Calculated properties

Within PBE, orthorhombic NbP [Pnma] (+3.6% biaxial strain in the (100) plane) is found to have a density of states within about 0.2 eV of the Fermi level of 0.431 states/eV per atom.

L12 CoNi3 [Pm-3m] was studied in PBEsol, where its density of states within about 0.2 eV of the Fermi level equals 1.523 states/eV per atom, its mean Fermi velocity equals 2.321 10⁵ m/s, its spin polarisation near the Fermi level equals -79.73 %, its shear modulus (Hill average) equals 110.5 GPa, its Young's modulus (Hill average) equals 285.4 GPa and its elastic constant C11 equals 318.7 GPa.